K2S2O7 [Imm2]
functional: HSE06
calculated min. direct gap: 7.07 eV

TlRa2PaO6 [C2/m]
functional: HSE06
calculated min. direct gap: 4.14 eV

Sm4Fe3GeO12 [P-1]
functional: HSE06
remark: 4f levels left out
calculated min. direct gap: 1.97 eV

SmTmO₃ [Pnma, orthorhombic]
functional: PBE
remark: 4f levels left out
calculated min. direct gap: 4.63 eV

Ba₃GeCl₂ [Fddd, orthorhombic], no spin
functional: HSEsol
calculated min. direct gap: 0.41 eV
D_calc: 4.28 g/cm3

Cr₃O₈ [Pnnm, orthorhombic]
functional: r2SCAN
calculated min. direct gap: 0.60 eV

CaCO₃ [R32, rhombohedral]
functional: r2SCAN
calculated min. direct gap: 6.15 eV

BiTe₂Br₄ [P-1, triclinic]
functional: HSE06
calculated min. direct gap: 1.49 eV

CrSI [Pmmn, orthorhombic]
functional: HSE06
calculated min. direct gap: 1.52 eV

Ca2YNbO6 [R3]
functional: r2SCANh
calculated min. direct gap: 5.54 eV
D_calc: 4.37 g/cm3
energy relative to competing phases: 19 meV/atom

Rb₂NiBr₆ [Fm-3m, cubic]
functional: HSE06
calculated min. direct gap: 0.89 eV

InIr₃S₆ [Pc, monoclinic]
functional: HSE06
calculated min. direct gap: 1.82 eV

In2IBr [P4/mmm]
functional: PBE
calculated min. direct gap: 1.09 eV

Sr₃Cr₂H₂O₅ [I4/mmm, tetragonal]
functional: PBE
calculated min. direct gap: 0.90 eV

gamma-MnS [P63mc]
functional: HSE06
calculated min. direct gap: 3.93 eV

Ba₃PbHf₂O₉ [P-3c1, trigonal], no spin
functional: r2SCANh
calculated min. direct gap: 4.45 eV
D_calc: 8.37 g/cm3

InAsO₄·H₂O [P-1, triclinic]
functional: r2SCAN+rVV10
calculated min. direct gap: 3.23 eV

BiMgO₂Br [Amm2, orthorhombic]
functional: HSE06
calculated min. direct gap: 3.98 eV

KAcSiS4 [Ama2]
functional: HSEsol
calculated min. direct gap: 4.13 eV
D_calc: 3.95 g/cm3

In₂VTe₄ [P-3m1, trigonal]
functional: r2SCAN+rVV10
calculated min. direct gap: 0.81 eV

MgBeZnAs2 [P3m1]
functional: HSE06
calculated min. direct gap: 2.15 eV

Li₂SiSe₃ [Cmc2₁, orthorhombic]
functional: HSE06
calculated min. direct gap: 3.46 eV

SrCaO2 [Fd-3m]
functional: HSE06
calculated min. direct gap: 4.83 eV

AlBr₃ [P2₁/c, monoclinic]
functional: r2SCAN+D4
calculated min. direct gap: 4.69 eV